harmonic transition-state theory on optB88-vdW//rev-vdW-DF2 predicts that the reaction Ni(cyclo[C(CHCH3)CHCHCHCH])(EtCp)* → Ni(EtCp)* + cyclo[C(CHCH3)CHCHCHCH]* on Al-terminated NiAl(100) (remark: the same calculation in rev-vdW-DF2 missed its lab check on barriers) has a log10 of the backward rate constant in s⁻¹ (300 °C, per site at unit coverages) of 0.5.
PBEsol on rescaled r²SCAN geometries gives the Ga–O complex, with Ga substituting for Si and O sitting off-center in the Ni vacancy, in NiSi (nickel monosilicide) (Pnma) (structure type: MnP, supercell size: 96 sites) (remark: not checked against measurements; may include binding to the vacancy beside O; only an order of magnitude, with no vibrational entropy) a log10 of the equilibrium pairing constant (the pairs' concentration over the product of the lone atoms', all per host atom, in dilute solution at 100 °C) of 2.8 and a log10 of the equilibrium pairing constant (the pairs' concentration over the product of the lone atoms', all per host atom, in dilute solution at 400 °C) of 1.9.
LAK on r²SCAN geometries predicts that an O atom (bonded to 3 In and 1 Ga; 3.32 Å from the defect) at an O vacancy with one H 2.6 Å away (charge -1; as H on metal; the missing O was bonded to 2 In and 1 Ga; the metals nearest to the vacant site are In at 1.4 Å, In at 1.9 Å, Ga at 2.2 Å, In at 3.4 Å and In at 3.4 Å) in amorphous In-Ga oxide (In:Ga = 2:1) (remark: such values missed their lab check; a learned potential made the glass; metals trap two of the electrons, and in HSE06 such forms are almost never as stable as charge +1) has a quadrupole coupling C_Q of ¹⁷O of -2.81 MHz.
RPBE + harmonic transition-state theory on rescaled r²SCAN geometries and vibrations predicts that migration of the S interstitial in Mo3Si (trimolybdenum silicide) (Pm-3n) (remark: not checked against measurements; most of the impurity would be trapped at vacancies, so a measured diffusivity would be lower) has a log10 of the diffusivity in m²/s (100 °C) of -11.5, a log10 of the diffusivity in m²/s (400 °C) of -9.3, a log10 of the diffusivity in m²/s (800 °C) of -8.3, an activation energy of diffusion (Arrhenius slope at 400 °C) of 0.36 eV and a log10 of the diffusion prefactor D0 in m²/s (400 °C) of -6.6.
r²SCAN predicts that an O atom (bonded to 1 In and 2 Ga; to 1 In and 3 Ga without the defect; 2.04 Å from the defect) at an O vacancy (charge +2; the missing O was bonded to 2 In and 1 Ga; nearest metals Ga at 2.2 Å, In at 2.5 Å, Ga at 2.5 Å, In at 2.9 Å and In at 3.5 Å) in amorphous In-Ga oxide (In:Ga = 1:2) (remark: such values missed their lab check; a learned potential made the glass) has a quadrupole coupling C_Q of ¹⁷O of 4.58 MHz and a field-gradient asymmetry η of 0.55.
ωB97M-V//r²SCAN+rVV10 gives the reaction Zn(DME)* + 2 F* → Zn vacancy + ZnF2(DME)(g) (DME = 1,2-dimethoxyethane) at a top Zn atom (originally bonded to 5 F) on ZnF2(110) (1.65 nm² cell) (remark: not checked against measurements) a desorption energy of the etch product of 4.74 eV.
r²SCAN predicts that an O atom (bonded to 2 In and 1 Ga; 2.55 Å from the defect) at interstitial H (charge -1; as H on metal; nearest metals Ga at 1.6 Å, In at 2.0 Å, In at 3.1 Å, In at 3.3 Å and In at 3.4 Å) in amorphous In-Ga-Zn oxide (In:Ga:Zn = 4:1:1) (remark: not checked against measurements; a learned potential made the glass; usually not the lowest form at this charge; includes a lasting rearrangement of the glass; without the cell's charged background, about 0.2 eV higher per unit of positive charge; with the core hole its sign may differ) has an initial-state O 1s binding-energy shift (relative to its element's mean in the defect-free film) of -0.27 eV and an initial-state O 1s binding-energy shift (relative to the same atom without the defect) of 0.03 eV.
HSE06-D3(BJ)//r²SCAN+rVV10 predicts that the reaction Ag(C2H5)* → Ag vacancy + Ag(C2H5)(g) at a top Ag atom (originally bonded to 4 Cl) on AgCl (100) (A = 1.81 nm² per surface cell) (remark: not checked against measurements; a state may be metastable; the whole slab distorted, so it may not be the real surface) has a desorption energy of the etch product of 2.43 eV.
HSE gives a vacant Si site near the interface of SiO2 on 4H-SiC(1-100) (4-fold C-coordinated site in 4H-SiC, 1.9 Å away from interface 1) (remark: one site in one model; the defect moves or rebonds away from this site; its rebonding leaves an atom further out short of a bond) a net spin moment (charge state +1) of 1 μB, a shortest distance across the vacancy, C-C (charge state +1) of 1.55 Å and a largest Hirshfeld spin of one atom, on C (charge state +1) of 0.45 μB.
transition-state theory on rev-vdW-DF2//r²SCAN+rVV10 predicts that the reaction O-H* + PCl3 → O-PCl2* + HCl (first ligand exchange) on hydroxylated Al2O3(0001) of the α phase, with 15.3 bridging OH groups per nm² (lateral cell size 1.37 nm²) (remark: r2SCAN+rVV10 missed its lab check on barriers) has a log10 of the rate constant of crossing the barrier in s⁻¹ (from the adsorbed state, 300 °C) of 8.1 and a log10 of the rate constant of crossing the barrier in s⁻¹ (from the adsorbed state, 400 °C) of 8.8.
RPBE ΔSCF on r²SCAN+rVV10 geometries gives a surface Co atom (bonded to 7 Si, and to N of the adsorbate; 0.4 Å below the adsorbate-free surface's top heavy atom) beside intact adsorbed benzotriazole on clean CoSi2(111) surface with Si–Co–Si trilayer termination (adsorption density 0.91 nm⁻²) (remark: its lab check passed, but had no case like this) a core-level Co 2p3/2 binding-energy shift (relative to the substrate's own line) of 0.05 eV.
BEEF-vdW on rev-vdW-DF2 geometries predicts that an ordered monolayer of the amine C4H11N (R-NH2 → RNH2*, R = butyl) on rutile TiO2, clean (110) surface (remark: not checked against measurements; sensitive to the slab's thickness; a small difference, which magnifies errors; at one density or more, not every molecule is bonded to the surface) has a reaction energy per added molecule (on going from 3.49 to 5.23 per nm², negative if favourable) of -0.9 eV.
ωB97M-V//ωB97X-D3(BJ) gives gaseous SbMe2(OSiMe3) (name: dimethyl(trimethylsiloxo)antimony) a Sb 5p share of the orbital emptied by vertical ionization of 44 %, a C 2p share of the orbital emptied by vertical ionization of 18 %, a O 2p share of the orbital emptied by vertical ionization of 15 %, a Sb 5s share of the orbital emptied by vertical ionization of 15 %, a H 1s share of the orbital emptied by vertical ionization of 5 % and a root-mean-square radius of the orbital emptied by vertical ionization of 2.0 Å.
harmonic transition-state theory on r²SCAN+rVV10//rev-vdW-DF2 predicts that the reaction Rh(hfac)(CO)2* → Rh(CF3C(O)CC(CF3)O)(CO)2* + H* on Rh(111) precovered with 7.6 H per nm² (1.57 nm² cell, hfac: hexafluoroacetylacetonate) (remark: the same calculation in rev-vdW-DF2 missed its lab check on clean surfaces' barriers; the slab's lower magnetic state isn't used; may be too fast, as any rise to the separated fragments isn't counted) has a log10 of the forward rate constant in s⁻¹ (200 °C) of -0.2, a log10 of the forward rate constant in s⁻¹ (300 °C) of 2.2, a log10 of the forward rate constant in s⁻¹ (400 °C) of 3.9 and a log10 of the reaction probability per collision from the gas (300 °C, if the layer doesn't block it) of 0.0.
ωB97M-V/SMD//B3LYP-D4 gives the fourth intermediate in the aqueous cleavage of the Si-N bond of SiF3-NHSiH3 (a cluster model of silicon nitride) by H3PO4 (4 further explicit waters, etchant at 1 mol/L, associative path; at this point: adduct) a Si-N Wiberg bond order (bond to the leaving group) of 0.43, an intrinsic atomic orbital charge on the central Si of 1.93 e and an intrinsic atomic orbital charge on the leaving N of -0.93 e.
r²SCAN predicts that La-doped Σ5 (210)[001] symmetric tilt grain boundary of bcc Mo (1 solute atom per 0.89 nm²) (remark: this method missed its lab check) has a segregation energy from a substitutional site in bulk Mo (negative if bound) (most stable site) of -2.09 eV.
GGA-PBEsol predicts that a Sb substitutional (SbNi) in Ni (nickel) (Fm-3m) (remark: the same calculation in RPBE missed its lab check) has an isotropic principal value of the elastic dipole (positive if it expands the crystal) of 11.9 eV.
HSE predicts that polar orthorhombic (Pca21) HfO2 with La on 12.5% of the cation sites and F on 6.25% of the anion sites (0 GPa, Hf28La4O60F4 quasirandom supercell, single configuration, single domain, 1-axis on the long axis, 3-axis on the polarization vector as defined from cubic fluorite) (remark: not checked against measurements) has an elastic constant C44 of 83 GPa, an elastic constant C55 of 75 GPa and an elastic constant C66 of 100 GPa.
ωB97X-D3(BJ) gives the transition state of the gas-phase protolysis Ru(dmpd)2 + N2H4 → Ru(NH2NH)(dmpd) + Hdmpd (singlet path; Hdmpd: 2,4-dimethyl-1,3-pentadiene, dmpd: 2,4-dimethylpentadienyl) a H-C distance (forming bond) of 1.27 Å and a H-C Mayer bond order (forming bond) of 0.67.
RPBE on rescaled r²SCAN geometries gives the Ru_Cu + C_i defect complex in CuAl2 (copper dialuminide) (I4/mcm) (θ structure, 96-site cell, d = 2.39 Å, 2 host atoms neighbouring both, C with 4 Al neighbours) (remark: not checked against measurements) a binding energy (positive if they attract) of 0.127 eV.
LAK on r²SCAN geometries predicts that a Zn atom (bonded to 3 O; to 4 O without the defect; 1.70 Å from the defect) at an O vacancy (charge 0; the missing O was bonded to 3 Zn; nearest metals Zn at 1.5 Å, Zn at 1.7 Å, Zn at 1.7 Å, Zn at 2.9 Å and Zn at 3.2 Å) in amorphous In-Zn oxide (In:Zn = 1:2) (remark: such values missed their lab check; a learned potential made the glass) has a quadrupole coupling C_Q of ⁶⁷Zn of -21.7 MHz.
rev-vdW-DF2 predicts that a 4-atom Zn cluster on Si(111), with one CH3 on each top Si atom (unreacted with the surface) (remark: the same calculation in r2SCAN+rVV10 missed its lab check) has an energy of the heaped or upright form less the flat-lying form of -0.30 eV.
r²SCAN gives Sn at the (10-13)[1-210] symmetric tilt grain boundary in hcp Ru (one solute atom per 0.67 nm²) (remark: not checked against measurements; the host has moments that may be an artifact) a free-surface segregation energy from a substitutional site in bulk Ru (negative if bound) (solute left where the cleavage finds it) of -2.82 eV.
rev-vdW-DF2 gives adsorbed SiH4 reacting with adsorbed F to give adsorbed SiH3 plus adsorbed HF on the ZrSi2(021) surface (axes c < a < b) terminated by Si (remark: this method missed its lab check; only an estimate, as no saddle converged) an activation barrier from the separately adsorbed reactants of 0.95 eV.
GGA-PBEsol predicts that diffusion of the pair of substitutional Ag and a vacancy on Al sites along the Σ5 (310)[001] symmetric tilt grain boundary in L12 Al3Sc (remark: not checked against measurements) has a migration barrier (along [001]) of 1.15 eV, a migration barrier (along [1-30]) of 2.45 eV, a migration barrier in the easiest direction minus the bulk's of 0.01 eV and a migration barrier in the easiest direction minus the bulk's, plus the segregation energy of -1.48 eV.
G0W0@ωB97X-D3(BJ)//ωB97X-D3(BJ) predicts that gaseous Ir(EtCp)(cod) (name: (1,5-cyclooctadiene)(ethylcyclopentadienyl)iridium) (remark: not checked against measurements) has a binding energy of occupied level 13 (counted from the highest, with levels of like energy grouped) of 13.2 eV, a binding energy of occupied level 14 (counted from the highest, with levels of like energy grouped) of 13.8 eV, a binding energy of occupied level 15 (counted from the highest, with levels of like energy grouped) of 14.1 eV, a binding energy of occupied level 16 (counted from the highest, with levels of like energy grouped) of 14.6 eV, a binding energy of occupied level 17 (counted from the highest, with levels of like energy grouped) of 15.3 eV and a binding energy of occupied level 18 (counted from the highest, with levels of like energy grouped) of 16.1 eV.
r²SCAN gives one impact of a neutral 50 eV Ar atom on β-phase Si3N4(0001), clean and reconstructed (angle of incidence 30° (normal = 0°), 0.99 Å from N 1.7 Å below the top and 1.98 Å from Si 1.9 Å below the top, 0 K, frame of highest force on the projectile) (remark: not checked against measurements; one trajectory, not a mean) a potential energy (relative to the slab at rest and the projectile far away) of 21.68 eV.
PBEsol on rescaled r²SCAN geometries predicts that a free-standing (0001) nanofilm (thickness 1.34 nm) of Re (rhenium) (P6_3/mmc) (thickness of 6 atomic planes) (remark: not checked against measurements) has an excess energy over the bulk crystal (0 K) of 0.402 eV/atom and an excess energy per nominal surface area (0 K) of 2.95 J/m².
LAK on r²SCAN geometries gives a Ga atom (bonded to 4 O at 1.81 to 1.87 Å) (the lower in coupling of 2 such) in a-GaZnO (Ga:Zn = 1:2) (undefected host, quenched structure no. 5) (remark: such values missed their lab check; a learned potential made the glass) a quadrupole coupling C_Q of ⁷¹Ga of -11.5 MHz.
RPBE//rev-vdW-DF2 predicts that the SiH3N(CH3)2* → N(CH3)2* + SiH3* step on Si-terminated tetragonal-phase WSi2(112) at an W pre-coverage of 18.5 nm⁻² (lateral cell area: 1.24 nm²) (remark: the barrier may be too high, as the path starts above the reactants' lowest state; the layer is metastable; it binds differently on the clean surface; further bonds break past the saddle) has an energy of the transition state less that on the clean surface, both relative to the gas of -2.08 eV.
r²SCAN on HSE06 geometries predicts that Sc on Zr's site next to Ta on Zr's site in monoclinic ZrO2 (P21/c) (charge +1, spin 1/2, about C1 symmetry, nucleus: Zr with 7 O at 2.06 to 2.23 Å, 2.2 Å from the atom with the most spin) (remark: the isotropic part lacks core polarization; in a test radical the isotropic part was over 25% off the all-electron value) has an axial ⁹¹Zr hyperfine coupling b (A∥ = a + 2b) of 0.50 MHz.
r²SCAN on r²SCAN+rVV10 geometries predicts that a surface In atom (bonded to 5 O, and to O of the adsorbate; 0.9 Å below the adsorbate-free surface's top heavy atom; one of 2 alike) beside reacted HCOOH (split into CHO2 (on In) and H (on O)) on bixbyite In2O3 exposing an adsorbate-free (111) plane (adsorption density 0.56 nm⁻²) (remark: other products may be lower) has a Bader charge of In (ground state) of 1.97 e and a Bader charge of In (with the core hole, counting its charge) of 2.41 e.